DFT results

At the transition-state theory with Eckart tunneling on r²SCAN-D4//ωB97X-D3(BJ) level, the gas-phase reaction Si(CH3)2(N(CH3)2)2 + C6H5OH → Si(CH3)2(OC6H5)(N(CH3)2) + HN(CH3)2 (second reactant: a molecular model of a phenolic hydroxyl; surface modeled: an oxidised carbon mask, or a resist) (remark: not checked against measurements; part of the path wasn't followed, so the barrier may be higher) shows a log10 of the bimolecular rate constant in cm³/(molecule·s) at 100 °C (high-pressure limit) of -23.2, a log10 of the bimolecular rate constant in cm³/(molecule·s) at 200 °C (high-pressure limit) of -21.8, a log10 of the bimolecular rate constant in cm³/(molecule·s) at 300 °C (high-pressure limit) of -20.9 and a log10 of the bimolecular rate constant in cm³/(molecule·s) at 400 °C (high-pressure limit) of -20.3.
At the transition-state theory with Eckart tunneling on r²SCAN-D4//ωB97X-D3(BJ) level, the gas-phase reaction MoO2Br2 + SiH3OH → MoO(OSiH3)(OH)Br2 (second reactant: a molecular model of a lone silanol, in its smallest model; surface modeled: silica) (remark: not checked against measurements) shows a log10 of the bimolecular rate constant in cm³/(molecule·s) at 100 °C (high-pressure limit) of -21.6, a log10 of the bimolecular rate constant in cm³/(molecule·s) at 200 °C (high-pressure limit) of -20.3, a log10 of the bimolecular rate constant in cm³/(molecule·s) at 300 °C (high-pressure limit) of -19.4 and a log10 of the bimolecular rate constant in cm³/(molecule·s) at 400 °C (high-pressure limit) of -18.8.
According to transition-state theory with Eckart tunneling on PBE0-D3(BJ)//ωB97X-D3(BJ), the gas-phase oxidative addition RhCl(CO) + SiH2Cl2 → Rh(SiH2Cl)Cl2(CO) (remark: the same calculation in ωB97M-V missed its lab check on rates; a lower saddle may exist; needs a change of spin, so may be far slower; overstated, as the saddle lies below the reactants; may be far slower at low pressure) has a log10 of the high-pressure-limit rate constant (cm³ molecule⁻¹ s⁻¹) for the singlet pathway at 100 °C of -11.5, a log10 of the high-pressure-limit rate constant (cm³ molecule⁻¹ s⁻¹) for the singlet pathway at 200 °C of -12.1, a log10 of the high-pressure-limit rate constant (cm³ molecule⁻¹ s⁻¹) for the singlet pathway at 300 °C of -12.5 and a log10 of the high-pressure-limit rate constant (cm³ molecule⁻¹ s⁻¹) for the singlet pathway at 400 °C of -12.8.
At the transition-state theory with Eckart tunneling on PBE0-D3(BJ)//ωB97X-D3(BJ) level, the oxidative addition reaction Ir(CH2CHCH2)(CO)2 + NH3 → IrH(CH2CHCH2)(NH2)(CO)2 in the gas phase (remark: the same calculation in ωB97M-V missed its lab check on rates; may be far slower at low pressure) shows a log10 of the bimolecular rate constant in cm³/(molecule·s) at 100 °C (high-pressure limit) of -32.3, a log10 of the bimolecular rate constant in cm³/(molecule·s) at 200 °C (high-pressure limit) of -28.4, a log10 of the bimolecular rate constant in cm³/(molecule·s) at 300 °C (high-pressure limit) of -25.8 and a log10 of the bimolecular rate constant in cm³/(molecule·s) at 400 °C (high-pressure limit) of -23.9.
At the transition-state theory with Eckart tunneling on CCSD(T)//ωB97X-D3(BJ) level, the gas-phase ligand-exchange reaction B(CH3)3 + Si2H6 → BH(CH3)2 + CH3SiH2SiH3 (remark: not checked against measurements) shows a log10 of the bimolecular rate constant in cm³/(molecule·s) at 100 °C (high-pressure limit) of -31.4, a log10 of the bimolecular rate constant in cm³/(molecule·s) at 200 °C (high-pressure limit) of -27.9, a log10 of the bimolecular rate constant in cm³/(molecule·s) at 300 °C (high-pressure limit) of -25.5 and a log10 of the bimolecular rate constant in cm³/(molecule·s) at 400 °C (high-pressure limit) of -23.9.
According to transition-state theory with Eckart tunneling on ωB97M-V//ωB97X-D3(BJ), the gas-phase ligand-exchange reaction SiHCl3 + Al(C2H5)3 → SiHCl2CH2CH3 + Al(C2H5)2Cl (remark: not checked against measurements) has a log10 of the bimolecular rate constant in cm³/(molecule·s) at 100 °C (high-pressure limit) of -23.9, a log10 of the bimolecular rate constant in cm³/(molecule·s) at 200 °C (high-pressure limit) of -22.3, a log10 of the bimolecular rate constant in cm³/(molecule·s) at 300 °C (high-pressure limit) of -21.1 and a log10 of the bimolecular rate constant in cm³/(molecule·s) at 400 °C (high-pressure limit) of -20.3.
According to transition-state theory with Eckart tunneling on r²SCAN-D4//ωB97X-D3(BJ), the gas-phase abstraction SiH(N(CH3)2)3 + OH → Si(N(CH3)2)3 + H2O (remark: overstated, as the saddle lies below the reactants) has a log10 of the bimolecular rate constant in cm³/(molecule·s) at 100 °C (high-pressure limit) of -9.3, a log10 of the bimolecular rate constant in cm³/(molecule·s) at 200 °C (high-pressure limit) of -9.6, a log10 of the bimolecular rate constant in cm³/(molecule·s) at 300 °C (high-pressure limit) of -10.0 and a log10 of the bimolecular rate constant in cm³/(molecule·s) at 400 °C (high-pressure limit) of -10.4.
According to transition-state theory with Eckart tunneling on ωB97M-V//ωB97X-D3(BJ), the gas-phase silylation reaction TaBr5 + SiHCl3 → Ta(SiCl3)Br4 + HBr (remark: not checked against measurements) has a log10 of the bimolecular rate constant in cm³/(molecule·s) at 100 °C (high-pressure limit) of -35.5, a log10 of the bimolecular rate constant in cm³/(molecule·s) at 200 °C (high-pressure limit) of -31.3, a log10 of the bimolecular rate constant in cm³/(molecule·s) at 300 °C (high-pressure limit) of -28.5 and a log10 of the bimolecular rate constant in cm³/(molecule·s) at 400 °C (high-pressure limit) of -26.6.
At the transition-state theory with Eckart tunneling on ωB97M-V//ωB97X-D3(BJ) level, the gas-phase ligand-exchange reaction MoF6 + AlH(CH3)2 → MoHF5 + Al(CH3)2F (remark: not checked against measurements; overstated, as the saddle lies below the reactants; the pair may be trapped as a complex) shows a log10 of the bimolecular rate constant in cm³/(molecule·s) at 100 °C (high-pressure limit) of -14.0, a log10 of the bimolecular rate constant in cm³/(molecule·s) at 200 °C (high-pressure limit) of -14.0, a log10 of the bimolecular rate constant in cm³/(molecule·s) at 300 °C (high-pressure limit) of -13.9 and a log10 of the bimolecular rate constant in cm³/(molecule·s) at 400 °C (high-pressure limit) of -13.9.
According to transition-state theory with Eckart tunneling on PW6B95-D3(BJ)//ωB97X-D3(BJ), the gas-phase reaction Hf(CH3O)(MeCp)2(CH3) + cyclo[CH2SiH2CH2SiH2] → Hf(CH2SiH2CH2SiH2CH3)(CH3O)(MeCp)2 (second reactant: a molecular model of a carbosilane ring of two Si; surface modeled: a low-k organosilicate) (remark: not checked against measurements; another of the model's groups binds in the highest saddle, which may lie too low) has a log10 of the bimolecular rate constant in cm³/(molecule·s) at 100 °C (high-pressure limit) of -39.2, a log10 of the bimolecular rate constant in cm³/(molecule·s) at 200 °C (high-pressure limit) of -34.6, a log10 of the bimolecular rate constant in cm³/(molecule·s) at 300 °C (high-pressure limit) of -31.5 and a log10 of the bimolecular rate constant in cm³/(molecule·s) at 400 °C (high-pressure limit) of -29.3.
At the transition-state theory with Eckart tunneling on ωB97M-V//ωB97X-D3(BJ) level, the gas-phase reaction HfCl4 + Si(OH)(CH3)(OSiH3)2 → Hf(OSi(CH3)(OSiH3)2)Cl3 + HCl (second reactant: a molecular model of a silanol beside a methyl; surface modeled: a low-k organosilicate) (remark: not checked against measurements; another of the model's groups binds in the highest saddle, which may lie too low; overstated, as the saddle lies below the reactants) shows a log10 of the bimolecular rate constant in cm³/(molecule·s) at 100 °C (high-pressure limit) of -12.8, a log10 of the bimolecular rate constant in cm³/(molecule·s) at 200 °C (high-pressure limit) of -13.6, a log10 of the bimolecular rate constant in cm³/(molecule·s) at 300 °C (high-pressure limit) of -14.1 and a log10 of the bimolecular rate constant in cm³/(molecule·s) at 400 °C (high-pressure limit) of -14.4.
At the transition-state theory with Eckart tunneling on PBE0-D3(BJ)//ωB97X-D3(BJ) level, the gas-phase proton-transfer reaction TiF4 + HCOOH → Ti(HCOO)F3 + HF (remark: the same calculation in ωB97M-V missed its lab check on rates) shows a log10 of the bimolecular rate constant in cm³/(molecule·s) at 100 °C (high-pressure limit) of -18.7, a log10 of the bimolecular rate constant in cm³/(molecule·s) at 200 °C (high-pressure limit) of -17.6, a log10 of the bimolecular rate constant in cm³/(molecule·s) at 300 °C (high-pressure limit) of -16.9 and a log10 of the bimolecular rate constant in cm³/(molecule·s) at 400 °C (high-pressure limit) of -16.3.
According to transition-state theory with Eckart tunneling on ωB97M-V//ωB97X-D3(BJ), the gas-phase reaction Al(CH3)3 + SiCl(OSiH3)3 → Al(CH3)2Cl + Si(CH3)(OSiH3)3 (second reactant: a molecular model of a chloride; surface modeled: silica) (remark: not checked against measurements) has a log10 of the bimolecular rate constant in cm³/(molecule·s) at 100 °C (high-pressure limit) of -27.6, a log10 of the bimolecular rate constant in cm³/(molecule·s) at 200 °C (high-pressure limit) of -25.3, a log10 of the bimolecular rate constant in cm³/(molecule·s) at 300 °C (high-pressure limit) of -23.7 and a log10 of the bimolecular rate constant in cm³/(molecule·s) at 400 °C (high-pressure limit) of -22.6.
According to transition-state theory with Eckart tunneling on PW6B95-D3(BJ)//ωB97X-D3(BJ), the gas-phase abstraction pathway from HfCl4 + SiCl3 to HfCl3 + SiCl4 (remark: not checked against measurements; strong spin-orbit coupling is left out) has a log10 of the bimolecular rate constant in cm³/(molecule·s) at 100 °C (high-pressure limit) of -18.4, a log10 of the bimolecular rate constant in cm³/(molecule·s) at 200 °C (high-pressure limit) of -17.6, a log10 of the bimolecular rate constant in cm³/(molecule·s) at 300 °C (high-pressure limit) of -17.1 and a log10 of the bimolecular rate constant in cm³/(molecule·s) at 400 °C (high-pressure limit) of -16.8.
At the transition-state theory with Eckart tunneling on ωB97M-V//ωB97X-D3(BJ) level, the gas-phase ligand-exchange reaction MoO2I2 + Zn(C2H5)2 → MoO2(C2H5)I + Zn(C2H5)I (remark: not checked against measurements) shows a log10 of the bimolecular rate constant in cm³/(molecule·s) at 100 °C (high-pressure limit) of -17.4, a log10 of the bimolecular rate constant in cm³/(molecule·s) at 200 °C (high-pressure limit) of -17.1, a log10 of the bimolecular rate constant in cm³/(molecule·s) at 300 °C (high-pressure limit) of -17.0 and a log10 of the bimolecular rate constant in cm³/(molecule·s) at 400 °C (high-pressure limit) of -16.9.
At the transition-state theory with Eckart tunneling on ωB97M-V//ωB97X-D3(BJ) level, the gas-phase silylation reaction TaCl5 + SiH2Cl2 → Ta(SiHCl2)Cl4 + HCl (remark: not checked against measurements) shows a log10 of the bimolecular rate constant in cm³/(molecule·s) at 100 °C (high-pressure limit) of -36.3, a log10 of the bimolecular rate constant in cm³/(molecule·s) at 200 °C (high-pressure limit) of -31.7, a log10 of the bimolecular rate constant in cm³/(molecule·s) at 300 °C (high-pressure limit) of -28.6 and a log10 of the bimolecular rate constant in cm³/(molecule·s) at 400 °C (high-pressure limit) of -26.5.
At the transition-state theory with Eckart tunneling on PW6B95-D3(BJ)//ωB97X-D3(BJ) level, the gas-phase reaction Si(CH3)2(N(CH3)2)2 + Si(NH2)4 → Si(CH3)2(N(CH3)2)(NHSi(NH2)3) + HN(CH3)2 (second reactant: a molecular model of an amino group; surface modeled: silicon nitride) (remark: not checked against measurements) shows a log10 of the bimolecular rate constant in cm³/(molecule·s) at 100 °C (high-pressure limit) of -35.5, a log10 of the bimolecular rate constant in cm³/(molecule·s) at 200 °C (high-pressure limit) of -31.5, a log10 of the bimolecular rate constant in cm³/(molecule·s) at 300 °C (high-pressure limit) of -28.8 and a log10 of the bimolecular rate constant in cm³/(molecule·s) at 400 °C (high-pressure limit) of -27.0.
According to transition-state theory with Eckart tunneling on ωB97M-V//ωB97X-D3(BJ), the insertion channel of the gas-phase SiCl2 + TiF4 reaction leading to Ti(SiCl2F)F3 (remark: this method missed its lab check on rates; a lower saddle may exist; may be far slower at low pressure) has a log10 of the bimolecular rate constant in cm³/(molecule·s) at 100 °C (high-pressure limit) of -15.2, a log10 of the bimolecular rate constant in cm³/(molecule·s) at 200 °C (high-pressure limit) of -15.0, a log10 of the bimolecular rate constant in cm³/(molecule·s) at 300 °C (high-pressure limit) of -14.8 and a log10 of the bimolecular rate constant in cm³/(molecule·s) at 400 °C (high-pressure limit) of -14.7.
According to transition-state theory with Eckart tunneling on CCSD(T)//ωB97X-D3(BJ), the gas-phase oxidative addition RhCl(PF3) + SiH4 → RhH(SiH3)Cl(PF3) (remark: the same calculation in ωB97M-V missed its lab check on rates; needs a change of spin, so may be far slower; may be far slower at low pressure; a path in another spin may be far faster; its basis overbinds saddles with such heavy atoms, so the barrier is probably too low) has a log₁₀ k∞ at 100 °C (triplet PES, k∞ in cm³ molec⁻¹ s⁻¹) of -18.7, a log₁₀ k∞ at 200 °C (triplet PES, k∞ in cm³ molec⁻¹ s⁻¹) of -17.4, a log₁₀ k∞ at 300 °C (triplet PES, k∞ in cm³ molec⁻¹ s⁻¹) of -16.5 and a log₁₀ k∞ at 400 °C (triplet PES, k∞ in cm³ molec⁻¹ s⁻¹) of -15.8.
At the transition-state theory with Eckart tunneling on PW6B95-D3(BJ)//ωB97X-D3(BJ) level, the abstraction GeH4(g) + H(g) → GeH3(g) + H2(g) shows a log10 of the bimolecular rate constant in cm³/(molecule·s) at 100 °C (high-pressure limit) of -10.3, a log10 of the bimolecular rate constant in cm³/(molecule·s) at 200 °C (high-pressure limit) of -10.2, a log10 of the bimolecular rate constant in cm³/(molecule·s) at 300 °C (high-pressure limit) of -10.0 and a log10 of the bimolecular rate constant in cm³/(molecule·s) at 400 °C (high-pressure limit) of -9.9.
At the transition-state theory with Eckart tunneling on PW6B95-D3(BJ)//ωB97X-D3(BJ) level, the gas-phase reaction HF + cyclo[CH2SiH2CH2SiH2] → CH3SiH2CH2SiH2F (second reactant: a molecular model of a carbosilane ring of two Si; surface modeled: a low-k organosilicate) (remark: not checked against measurements) shows a log10 of the bimolecular rate constant in cm³/(molecule·s) at 100 °C (high-pressure limit) of -26.3, a log10 of the bimolecular rate constant in cm³/(molecule·s) at 200 °C (high-pressure limit) of -23.5, a log10 of the bimolecular rate constant in cm³/(molecule·s) at 300 °C (high-pressure limit) of -21.5 and a log10 of the bimolecular rate constant in cm³/(molecule·s) at 400 °C (high-pressure limit) of -20.2.
At the transition-state theory with Eckart tunneling on ωB97M-V//ωB97X-D3(BJ) level, ligand exchange between NbI5 and SiH3N(CH3)2 to give Nb(N(CH3)2)I4 and SiH3I in the gas phase (remark: not checked against measurements) shows a log10 of the bimolecular rate constant in cm³/(molecule·s) at 100 °C (high-pressure limit) of -23.4, a log10 of the bimolecular rate constant in cm³/(molecule·s) at 200 °C (high-pressure limit) of -22.0, a log10 of the bimolecular rate constant in cm³/(molecule·s) at 300 °C (high-pressure limit) of -21.0 and a log10 of the bimolecular rate constant in cm³/(molecule·s) at 400 °C (high-pressure limit) of -20.3.
At the transition-state theory with Eckart tunneling on ωB97M-V//ωB97X-D3(BJ) level, the oxidative addition reaction Co(CO)2(NO) + Si2H6 → Co(SiH3)2(CO)2(NO) in the gas phase (remark: this method missed its lab check on rates; spin-contaminated; overstated, as the saddle lies below the reactants; may be far slower at low pressure) shows a log10 of the bimolecular rate constant in cm³/(molecule·s) at 100 °C (high-pressure limit) of -15.8, a log10 of the bimolecular rate constant in cm³/(molecule·s) at 200 °C (high-pressure limit) of -15.8, a log10 of the bimolecular rate constant in cm³/(molecule·s) at 300 °C (high-pressure limit) of -15.7 and a log10 of the bimolecular rate constant in cm³/(molecule·s) at 400 °C (high-pressure limit) of -15.7.
At the transition-state theory with Eckart tunneling on PBE0-D3(BJ)//ωB97X-D3(BJ) level, the gas-phase ligand-exchange reaction VOCl3 + Zn(C2H5)2 → VO(C2H5)Cl2 + Zn(C2H5)Cl (remark: not checked against measurements) shows a log10 of the bimolecular rate constant in cm³/(molecule·s) at 100 °C (high-pressure limit) of -17.3, a log10 of the bimolecular rate constant in cm³/(molecule·s) at 200 °C (high-pressure limit) of -16.9, a log10 of the bimolecular rate constant in cm³/(molecule·s) at 300 °C (high-pressure limit) of -16.6 and a log10 of the bimolecular rate constant in cm³/(molecule·s) at 400 °C (high-pressure limit) of -16.4.
At the transition-state theory with Eckart tunneling on ωB97M-V//ωB97X-D3(BJ) level, the gas-phase reaction MoO2Br2 + SiH3OH → MoO2(OSiH3)Br + HBr (second reactant: a molecular model of a lone silanol, in its smallest model; surface modeled: silica) (remark: not checked against measurements) shows a log10 of the bimolecular rate constant in cm³/(molecule·s) at 100 °C (high-pressure limit) of -20.0, a log10 of the bimolecular rate constant in cm³/(molecule·s) at 200 °C (high-pressure limit) of -18.9, a log10 of the bimolecular rate constant in cm³/(molecule·s) at 300 °C (high-pressure limit) of -18.2 and a log10 of the bimolecular rate constant in cm³/(molecule·s) at 400 °C (high-pressure limit) of -17.6.
At the transition-state theory with Eckart tunneling on PBE0-D3(BJ)//ωB97X-D3(BJ) level, the gas-phase ligand exchange Ru(EtCp)(dmpd) + Al(CH3)3 → Ru(EtCp)(CH3) + Al(dmpd)(CH3)2 (dmpd: 2,4-dimethylpentadienyl) (remark: not checked against measurements; in ωB97M-V at 300 °C it's limited by the products' separation, so only an upper bound) shows a log10 of the bimolecular rate constant in cm³/(molecule·s) at 100 °C (high-pressure limit) of -44.5, a log10 of the bimolecular rate constant in cm³/(molecule·s) at 200 °C (high-pressure limit) of -36.5, a log10 of the bimolecular rate constant in cm³/(molecule·s) at 300 °C (high-pressure limit) of -31.3 and a log10 of the bimolecular rate constant in cm³/(molecule·s) at 400 °C (high-pressure limit) of -27.6.
According to transition-state theory with Eckart tunneling on r²SCAN-D4//ωB97X-D3(BJ), the gas-phase silylation MoO2Br2 + SiHCl3 → MoO2(SiCl3)Br + HBr (remark: not checked against measurements) has a log10 of the bimolecular rate constant in cm³/(molecule·s) at 100 °C (high-pressure limit) of -37.8, a log10 of the bimolecular rate constant in cm³/(molecule·s) at 200 °C (high-pressure limit) of -32.8, a log10 of the bimolecular rate constant in cm³/(molecule·s) at 300 °C (high-pressure limit) of -29.6 and a log10 of the bimolecular rate constant in cm³/(molecule·s) at 400 °C (high-pressure limit) of -27.3.
At the transition-state theory with Eckart tunneling on r²SCAN-D4//ωB97X-D3(BJ) level, the gas-phase reaction CH3CH2OH + cyclo[OSiH2OSiH2OSiH2] → CH3CH2OSiH2OSiH2OSiH2OH (second reactant: a molecular model of a siloxane ring of three Si; surface modeled: silica) (remark: not checked against measurements) shows a log10 of the bimolecular rate constant in cm³/(molecule·s) at 100 °C (high-pressure limit) of -24.9, a log10 of the bimolecular rate constant in cm³/(molecule·s) at 200 °C (high-pressure limit) of -22.7, a log10 of the bimolecular rate constant in cm³/(molecule·s) at 300 °C (high-pressure limit) of -21.3 and a log10 of the bimolecular rate constant in cm³/(molecule·s) at 400 °C (high-pressure limit) of -20.2.
According to transition-state theory with Eckart tunneling on PW6B95-D3(BJ)//ωB97X-D3(BJ), the gas-phase reaction Hf(CH3O)(MeCp)2(CH3) + HOSiH2OSiH2OH → Hf(OSiH2OSiH2OH)(CH3O)(MeCp)(CH3) + MeCpH (second reactant: a molecular model of a pair of neighbouring silanols; surface modeled: silica; MeCpH: 1-methylcyclopentadiene) (remark: not checked against measurements; a proton relay through the neighboring OH wasn't searched, and can be far lower) has a log10 of the bimolecular rate constant in cm³/(molecule·s) at 100 °C (high-pressure limit) of -22.1, a log10 of the bimolecular rate constant in cm³/(molecule·s) at 200 °C (high-pressure limit) of -21.2, a log10 of the bimolecular rate constant in cm³/(molecule·s) at 300 °C (high-pressure limit) of -20.5 and a log10 of the bimolecular rate constant in cm³/(molecule·s) at 400 °C (high-pressure limit) of -20.0.
At the transition-state theory with Eckart tunneling on PW6B95-D3(BJ)//ωB97X-D3(BJ) level, the gas-phase silylation BCl3 + SiH4 → BCl2SiH3 + HCl (remark: not checked against measurements) shows a log10 of the bimolecular rate constant in cm³/(molecule·s) at 100 °C (high-pressure limit) of -37.7, a log10 of the bimolecular rate constant in cm³/(molecule·s) at 200 °C (high-pressure limit) of -32.3, a log10 of the bimolecular rate constant in cm³/(molecule·s) at 300 °C (high-pressure limit) of -28.7 and a log10 of the bimolecular rate constant in cm³/(molecule·s) at 400 °C (high-pressure limit) of -26.2.
At the transition-state theory with Eckart tunneling on PW6B95-D3(BJ)//ωB97X-D3(BJ) level, the gas-phase reaction Mo(MeCp)(CO)(NO) + B(OH)(OSiH3)2 → MoH(OB(OSiH3)2)(MeCp)(CO)(NO) (second reactant: a molecular model of boron's hydroxyl; surface modeled: silica) (remark: not checked against measurements) shows a log10 of the bimolecular rate constant in cm³/(molecule·s) at 100 °C (high-pressure limit) of -15.4, a log10 of the bimolecular rate constant in cm³/(molecule·s) at 200 °C (high-pressure limit) of -15.6, a log10 of the bimolecular rate constant in cm³/(molecule·s) at 300 °C (high-pressure limit) of -15.7 and a log10 of the bimolecular rate constant in cm³/(molecule·s) at 400 °C (high-pressure limit) of -15.8.
According to transition-state theory with Eckart tunneling on ωB97M-V//ωB97X-D3(BJ), the gas-phase reaction HfCl4 + Si(OCH3)(OSiH3)3 → Hf(OSi(OSiH3)3)Cl3 + CH3Cl (second reactant: a molecular model of a methoxy group; surface modeled: silica) (remark: not checked against measurements; another of the model's groups binds in the highest saddle, which may lie too low) has a log10 of the bimolecular rate constant in cm³/(molecule·s) at 100 °C (high-pressure limit) of -36.0, a log10 of the bimolecular rate constant in cm³/(molecule·s) at 200 °C (high-pressure limit) of -31.9, a log10 of the bimolecular rate constant in cm³/(molecule·s) at 300 °C (high-pressure limit) of -29.2 and a log10 of the bimolecular rate constant in cm³/(molecule·s) at 400 °C (high-pressure limit) of -27.2.